Computed values

| formula | theory | remark | result |
|---|---|---|---|
| rhombohedral LiPb(11-20)/fcc Ag(110) | r2SCAN+rVV10 | - | separation work 1.60 J/m^2; shortest distance across the interface 2.77 Å; work function difference (LiPb minus Ag) -0.39 eV |
| PbTiO3/LaAl0.5Lu0.5O3 heterojunction, (001) orientation, at the in-plane lattice constant of SrTiO3 | a dielectric-dependent hybrid + SOC | this method failed a lab check: barrier for electrons | ΔEc (LaAl0.5Lu0.5O3 relative to PbTiO3) 3.230 eV |